DFT results

We ran optB88-vdW on MgCd6S7 in R3m (remark: doubtful: it includes the strain energy of another functional's geometry) and found that its enthalpy of formation is -0.92 eV per atom.